Computed values

[scalar-relativistic CCSD(T)] an isolated pair of neutral Li and Xe atoms, lowest electronic state found, classical scattering by the repulsive part of the potential, by centre-of-mass energy (remark: not checked against measurements): momentum-transfer cross section (at 100 eV) = 2.52 Å², momentum-transfer cross section (at 300 eV) = 1.27 Å², momentum-transfer cross section (at 1000 eV) = 0.523 Å², momentum-transfer cross section (at 3000 eV) = 0.206 Å²
[scalar-relativistic r2SCAN] Si–In pair (neutral atoms, isolated), lowest-energy state found, classical scattering from the repulsive branch, as a function of c.m. collision energy (remark: not checked against measurements): momentum-transfer cross section (at 100 eV) = 3.82 Å², momentum-transfer cross section (at 300 eV) = 2.34 Å², momentum-transfer cross section (at 1000 eV) = 1.21 Å², momentum-transfer cross section (at 3000 eV) = 0.576 Å²
[scalar-relativistic r2SCAN] Mo–Tl pair (neutral atoms, isolated), lowest-energy state found, classical scattering from the repulsive branch, as a function of c.m. collision energy (remark: not checked against measurements): momentum-transfer cross section (at 100 eV) = 5.67 Å², momentum-transfer cross section (at 300 eV) = 3.60 Å², momentum-transfer cross section (at 1000 eV) = 2.07 Å², momentum-transfer cross section (at 3000 eV) = 1.16 Å²
[scalar-relativistic LDA] an isolated pair of neutral Xe and Au atoms, lowest electronic state found, classical scattering by the repulsive part of the potential, by centre-of-mass energy (remark: not checked against measurements): momentum-transfer cross section (at 100 eV) = 5.84 Å², momentum-transfer cross section (at 300 eV) = 3.89 Å², momentum-transfer cross section (at 1000 eV) = 2.29 Å², momentum-transfer cross section (at 3000 eV) = 1.28 Å²
[scalar-relativistic r2SCAN] Cr–Zr pair (neutral atoms, isolated), lowest-energy state found, classical scattering from the repulsive branch, as a function of c.m. collision energy (remark: not checked against measurements): momentum-transfer cross section (at 100 eV) = 3.61 Å², momentum-transfer cross section (at 300 eV) = 2.35 Å², momentum-transfer cross section (at 1000 eV) = 1.33 Å², momentum-transfer cross section (at 3000 eV) = 0.673 Å²
[scalar-relativistic MP2] an isolated pair of neutral Rb and Tl atoms, lowest electronic state found, classical scattering by the repulsive part of the potential, by centre-of-mass energy (remark: not checked against measurements): momentum-transfer cross section (at 100 eV) = 5.58 Å², momentum-transfer cross section (at 300 eV) = 3.51 Å², momentum-transfer cross section (at 1000 eV) = 2.00 Å², momentum-transfer cross section (at 3000 eV) = 1.09 Å²
[scalar-relativistic MP2] an isolated pair of neutral Br and Os atoms, lowest electronic state found, classical scattering by the repulsive part of the potential, by centre-of-mass energy (remark: not checked against measurements): momentum-transfer cross section (at 100 eV) = 4.83 Å², momentum-transfer cross section (at 300 eV) = 3.18 Å², momentum-transfer cross section (at 1000 eV) = 1.80 Å², momentum-transfer cross section (at 3000 eV) = 0.997 Å²
[scalar-relativistic Hartree-Fock] Ru–I pair (neutral atoms, isolated), lowest-energy state found, classical scattering from the repulsive branch, as a function of c.m. collision energy (remark: not checked against measurements): momentum-transfer cross section (at 100 eV) = 5.59 Å², momentum-transfer cross section (at 300 eV) = 3.58 Å², momentum-transfer cross section (at 1000 eV) = 1.98 Å², momentum-transfer cross section (at 3000 eV) = 1.07 Å²
[scalar-relativistic Hartree-Fock] Xe–La pair (neutral atoms, isolated), lowest-energy state found, classical scattering from the repulsive branch, as a function of c.m. collision energy (remark: not checked against measurements): momentum-transfer cross section (at 100 eV) = 7.15 Å², momentum-transfer cross section (at 300 eV) = 4.24 Å², momentum-transfer cross section (at 1000 eV) = 2.22 Å², momentum-transfer cross section (at 3000 eV) = 1.16 Å²
[scalar-relativistic Hartree-Fock] Al–Se pair (neutral atoms, isolated), lowest-energy state found, classical scattering from the repulsive branch, as a function of c.m. collision energy (remark: not checked against measurements; the basis may hold a barely bound electron too tightly): momentum-transfer cross section (at 1000 eV) = 0.955 Å², momentum-transfer cross section (at 3000 eV) = 0.437 Å²
[scalar-relativistic LDA] Ar–Zn pair (neutral atoms, isolated), lowest-energy state found, classical scattering from the repulsive branch, as a function of c.m. collision energy (remark: not checked against measurements): momentum-transfer cross section (at 100 eV) = 3.33 Å², momentum-transfer cross section (at 300 eV) = 1.92 Å², momentum-transfer cross section (at 1000 eV) = 1.01 Å², momentum-transfer cross section (at 3000 eV) = 0.487 Å²
[scalar-relativistic r2SCAN] an isolated pair of neutral Cu and I atoms, lowest electronic state found, classical scattering by the repulsive part of the potential, by centre-of-mass energy (remark: not checked against measurements): momentum-transfer cross section (at 100 eV) = 4.31 Å², momentum-transfer cross section (at 300 eV) = 2.81 Å², momentum-transfer cross section (at 1000 eV) = 1.58 Å², momentum-transfer cross section (at 3000 eV) = 0.832 Å²
[scalar-relativistic LDA] Li–Ge pair (neutral atoms, isolated), lowest-energy state found, classical scattering from the repulsive branch, as a function of c.m. collision energy (remark: not checked against measurements): momentum-transfer cross section (at 100 eV) = 1.65 Å², momentum-transfer cross section (at 300 eV) = 0.844 Å², momentum-transfer cross section (at 1000 eV) = 0.334 Å², momentum-transfer cross section (at 3000 eV) = 0.127 Å²
[scalar-relativistic CCSD(T)] an isolated pair of neutral Be and Na atoms, lowest electronic state found, classical scattering by the repulsive part of the potential, by centre-of-mass energy (remark: not checked against measurements): momentum-transfer cross section (at 100 eV) = 1.35 Å², momentum-transfer cross section (at 300 eV) = 0.658 Å², momentum-transfer cross section (at 1000 eV) = 0.222 Å², momentum-transfer cross section (at 3000 eV) = 0.0695 Å²
[scalar-relativistic CCSD(T)] V–Ir pair (neutral atoms, isolated), lowest-energy state found, classical scattering from the repulsive branch, as a function of c.m. collision energy (remark: not checked against measurements): momentum-transfer cross section (at 100 eV) = 3.97 Å², momentum-transfer cross section (at 300 eV) = 2.64 Å², momentum-transfer cross section (at 1000 eV) = 1.54 Å², momentum-transfer cross section (at 3000 eV) = 0.838 Å²
[scalar-relativistic Hartree-Fock] Ne–Mg pair (neutral atoms, isolated), lowest-energy state found, classical scattering from the repulsive branch, as a function of c.m. collision energy (remark: not checked against measurements): momentum-transfer cross section (at 100 eV) = 2.28 Å², momentum-transfer cross section (at 300 eV) = 1.16 Å², momentum-transfer cross section (at 1000 eV) = 0.466 Å², momentum-transfer cross section (at 3000 eV) = 0.185 Å²
[scalar-relativistic PBE0] P–Ti pair (neutral atoms, isolated), lowest-energy state found, classical scattering from the repulsive branch, as a function of c.m. collision energy (remark: not checked against measurements): momentum-transfer cross section (at 100 eV) = 3.16 Å², momentum-transfer cross section (at 300 eV) = 1.88 Å², momentum-transfer cross section (at 1000 eV) = 0.849 Å², momentum-transfer cross section (at 3000 eV) = 0.375 Å²
[scalar-relativistic MP2] Si–Pb pair (neutral atoms, isolated), lowest-energy state found, classical scattering from the repulsive branch, as a function of c.m. collision energy (remark: not checked against measurements): momentum-transfer cross section (at 100 eV) = 4.22 Å², momentum-transfer cross section (at 300 eV) = 2.62 Å²
[scalar-relativistic LDA] Li–Ni pair (neutral atoms, isolated), lowest-energy state found, classical scattering from the repulsive branch, as a function of c.m. collision energy (remark: not checked against measurements): momentum-transfer cross section (at 100 eV) = 1.39 Å², momentum-transfer cross section (at 300 eV) = 0.725 Å², momentum-transfer cross section (at 1000 eV) = 0.300 Å², momentum-transfer cross section (at 3000 eV) = 0.116 Å²
[scalar-relativistic r2SCAN] an isolated pair of neutral Ca and Au atoms, lowest electronic state found, classical scattering by the repulsive part of the potential, by centre-of-mass energy (remark: not checked against measurements): momentum-transfer cross section (at 100 eV) = 4.39 Å², momentum-transfer cross section (at 300 eV) = 2.77 Å², momentum-transfer cross section (at 1000 eV) = 1.54 Å², momentum-transfer cross section (at 3000 eV) = 0.812 Å²
[scalar-relativistic ωB97M-V] an isolated pair of neutral Xe and Hg atoms, lowest electronic state found, classical scattering by the repulsive part of the potential, by centre-of-mass energy (remark: not checked against measurements): momentum-transfer cross section (at 100 eV) = 6.13 Å², momentum-transfer cross section (at 300 eV) = 4.00 Å², momentum-transfer cross section (at 1000 eV) = 2.33 Å², momentum-transfer cross section (at 3000 eV) = 1.30 Å²
[scalar-relativistic LDA] I–Ta pair (neutral atoms, isolated), lowest-energy state found, classical scattering from the repulsive branch, as a function of c.m. collision energy (remark: not checked against measurements): momentum-transfer cross section (at 100 eV) = 5.76 Å², momentum-transfer cross section (at 300 eV) = 3.70 Å², momentum-transfer cross section (at 1000 eV) = 2.10 Å², momentum-transfer cross section (at 3000 eV) = 1.18 Å²
[scalar-relativistic ωB97M-V] an isolated pair of neutral S and Te atoms, lowest electronic state found, classical scattering by the repulsive part of the potential, by centre-of-mass energy (remark: not checked against measurements): momentum-transfer cross section (at 100 eV) = 4.45 Å², momentum-transfer cross section (at 300 eV) = 2.63 Å², momentum-transfer cross section (at 1000 eV) = 1.35 Å²
[scalar-relativistic ωB97M-V] Cl–I pair (neutral atoms, isolated), lowest-energy state found, classical scattering from the repulsive branch, as a function of c.m. collision energy (remark: not checked against measurements): momentum-transfer cross section (at 100 eV) = 4.71 Å², momentum-transfer cross section (at 300 eV) = 2.81 Å², momentum-transfer cross section (at 1000 eV) = 1.40 Å², momentum-transfer cross section (at 3000 eV) = 0.673 Å²
[scalar-relativistic PBE0] Li–Co pair (neutral atoms, isolated), lowest-energy state found, classical scattering from the repulsive branch, as a function of c.m. collision energy (remark: not checked against measurements): momentum-transfer cross section (at 100 eV) = 1.42 Å², momentum-transfer cross section (at 300 eV) = 0.724 Å², momentum-transfer cross section (at 1000 eV) = 0.298 Å², momentum-transfer cross section (at 3000 eV) = 0.115 Å²
[scalar-relativistic CCSD(T)] an isolated pair of neutral La and Tl atoms, lowest electronic state found, classical scattering by the repulsive part of the potential, by centre-of-mass energy (remark: not checked against measurements; less sure, as one determinant describes the pair poorly): momentum-transfer cross section (at 1000 eV) = 2.35 Å², momentum-transfer cross section (at 3000 eV) = 1.32 Å²
[scalar-relativistic CCSD(T)] an isolated pair of neutral Ba and Tl atoms, lowest electronic state found, classical scattering by the repulsive part of the potential, by centre-of-mass energy (remark: not checked against measurements): momentum-transfer cross section (at 100 eV) = 6.37 Å², momentum-transfer cross section (at 300 eV) = 4.08 Å², momentum-transfer cross section (at 1000 eV) = 2.37 Å², momentum-transfer cross section (at 3000 eV) = 1.32 Å²
[scalar-relativistic MP2] an isolated pair of neutral C and In atoms, lowest electronic state found, classical scattering by the repulsive part of the potential, by centre-of-mass energy (remark: not checked against measurements): momentum-transfer cross section (at 100 eV) = 2.67 Å², momentum-transfer cross section (at 300 eV) = 1.53 Å², momentum-transfer cross section (at 1000 eV) = 0.748 Å², momentum-transfer cross section (at 3000 eV) = 0.325 Å²
[scalar-relativistic CCSD(T)] V–Ba pair (neutral atoms, isolated), lowest-energy state found, classical scattering from the repulsive branch, as a function of c.m. collision energy (remark: not checked against measurements; less sure, as one determinant describes the pair poorly): momentum-transfer cross section (at 100 eV) = 4.63 Å², momentum-transfer cross section (at 300 eV) = 2.86 Å², momentum-transfer cross section (at 1000 eV) = 1.49 Å², momentum-transfer cross section (at 3000 eV) = 0.776 Å²
[scalar-relativistic ωB97M-V] H–Y pair (neutral atoms, isolated), lowest-energy state found, classical scattering from the repulsive branch, as a function of c.m. collision energy (remark: not checked against measurements): momentum-transfer cross section (at 100 eV) = 1.11 Å², momentum-transfer cross section (at 300 eV) = 0.492 Å², momentum-transfer cross section (at 1000 eV) = 0.161 Å², momentum-transfer cross section (at 3000 eV) = 0.0506 Å²
[scalar-relativistic MP2] Sc–Ta pair (neutral atoms, isolated), lowest-energy state found, classical scattering from the repulsive branch, as a function of c.m. collision energy (remark: not checked against measurements; less sure, as one determinant describes the pair poorly; far from CCSD(T), as second order isn't enough): momentum-transfer cross section (at 100 eV) = 4.05 Å², momentum-transfer cross section (at 300 eV) = 2.59 Å², momentum-transfer cross section (at 1000 eV) = 1.45 Å², momentum-transfer cross section (at 3000 eV) = 0.769 Å²
[scalar-relativistic LDA] an isolated pair of neutral Cu and Zr atoms, lowest electronic state found, classical scattering by the repulsive part of the potential, by centre-of-mass energy (remark: not checked against measurements): momentum-transfer cross section (at 100 eV) = 3.80 Å², momentum-transfer cross section (at 300 eV) = 2.41 Å², momentum-transfer cross section (at 1000 eV) = 1.37 Å², momentum-transfer cross section (at 3000 eV) = 0.732 Å²